Simulation summary

* a-In–Ga–Zn–O with cation ratio In:Ga:Zn = 1:3:2, Ga atom (neighbours O at 1.86, 1.88, 1.88 and 1.94 Å; nearest metal Ga at 3.04 Å; 3.99 Å from the defect) at an O vacancy with one H 3.6 Å away (charge 0; as H on metal; the missing O was bonded to 1 Ga and 3 Zn; the metals nearest to the vacant site are Zn at 1.4 Å, Ga at 1.8 Å, Ga at 3.2 Å, Zn at 3.4 Å and Ga at 3.6 Å): HSE06 on r²SCAN geometries (remark: a learned potential made the glass; this form is never the stable one in HSE06) integrated s spin density within the atom's PAW sphere 0.002 electrons, on-site p spin magnetisation within the PAW radius 0.002 electrons, nd↑ − nd↓ in the atom's PAW sphere 0.000 electrons
* the reaction SiFI3* → SiI3* + F* on Si-terminated Mo5Si3(110): RPBE//rev-vdW-DF2 (remark: the path may rise further; only an estimate, as no saddle converged; further bonds break past the saddle) apparent activation barrier, referenced to the gas-phase reactant 0.48 eV
* gallium arsenide in #216, Sn on Ga's site at the Ga core of the Frank partial of vacancy type, b = 1/3⟨111⟩, line direction ⟨110⟩, stacking fault on (111), lowest-energy core structure found, one defect per 16.0 Å of dislocation line: r2SCAN meta-GGA (remark: this method missed its lab check in Si; includes the potential of a charged line, which depends on the cell) binding energy to the dislocation in charge state +1 (positive = attractive) 0.40 eV
* fluorinated monoclinic ZrO2 (001) slab, 7.5 bridging F per nm², 3.7 O per nm² replaced by 2 F each, reaction O(surface) + F2(g) → 2 F(surface) + 1/2 O2(g), simulation cell with a 1.07 nm² cross-section parallel to the surface: RPBE//r²SCAN+rVV10 (remark: not checked against measurements) ΔEr averaged over coverage from 0 to this value -4.22 eV
* a-In–Ga–Zn–O with cation ratio In:Ga:Zn = 5:1:6, H atom (neighbours Zn at 1.64 Å (which has 3 O), In at 2.24 Å (5 O); nearest O at 2.61 and 2.70 Å) at an O vacancy with one H 2.7 Å away (charge -1; as H on metal; the missing O was bonded to 1 In, 1 Ga and 1 Zn; the metals nearest to the vacant site are Ga at 1.6 Å, Zn at 1.7 Å, In at 2.3 Å, Zn at 3.2 Å and Zn at 3.7 Å): HSE06 on r²SCAN geometries (remark: such values missed their lab check, which had only other elements; a learned potential made the glass; it may ionize in a larger cell; metals trap two of the electrons, and in HSE06 such forms are almost never as stable as charge +1) quadrupolar coupling C_Q(²H) 0.045 MHz, EFG asymmetry parameter η 0.40
* h-boron nitride, C_N, spin magnetic moments of 1 and 0 μB in charge states 0 and -1, respectively: HISS (remark: this method missed its lab check) E(0/1-) - E_VBM 2.97 eV, E_CBM - E(0/1-) 3.29 eV
* HCOOH adsorbed on the (0001) surface of ruthenium precovered with 1.3 hfac per nm², 1.59 nm² cell, hfac: hexafluoroacetylacetonate: r²SCAN+rVV10//rev-vdW-DF2 (remark: the same calculation in rev-vdW-DF2 missed its lab check on clean surfaces; an adsorbed state may be short-lived) adsorption energy E_ads (negative = bound) -1.34 eV
* initially bare Rh(111), after adsorbing 24.1 O per nm², 0.75 nm² cell: RPBE//r²SCAN+rVV10 (remark: a rebuilt layer, which a real surface needn't reach; r2SCAN+rVV10 missed its lab check on level shifts; r2SCAN+rVV10's magnetism here may be an artefact) electron work function 5.43 eV, ΔWF vs. unmodified surface 0.44 eV
* beta-gallium oxide, In_Ga-Mg_Ga complex, charge 0, spin 1/2, on the Ga site with 6 O at a mean 2.00 Å and the Ga site with 6 O at a mean 2.00 Å, about C1 symmetry, nucleus: O with 3 Ga at 1.85 to 1.93 Å, 2.75 Å from the atom with the most spin: HSE06 hybrid DFT spin-up minus spin-down p occupation in the atom's PAW sphere 0.029 electrons
* amorphous In2O3 (a-In2O3), O atom (bonded to 4 In at 2.13 to 2.29 Å) (the lower in coupling of 2 such), quenched, defect-free, sample ID 7: HSE06 on r²SCAN geometries (remark: such values missed their lab check; a learned potential made the glass) ¹⁷O quadrupolar coupling constant C_Q -2.02 MHz
* amorphous gallium-zinc oxide (1:5 Ga:Zn), Zn atom (bonded to 5 O at 1.92 to 2.50 Å), quenched, defect-free, sample ID 7: r2SCAN meta-GGA (remark: such values missed their lab check; a learned potential made the glass) ⁶⁷Zn quadrupolar coupling constant C_Q 21.7 MHz, EFG asymmetry parameter η 0.68
* heavily doped AlP (F-43m) with 1.56% substitution of Al by Sn ([Sn] = 3.8×10²⁰ cm⁻³), periodic dopants in charge state q = 0, undoped lattice parameters from r2SCAN, w/o SOC: TASK on r²SCAN geometries (remark: not checked against measurements) electron Fermi energy referenced to the conduction band edge 0.230 eV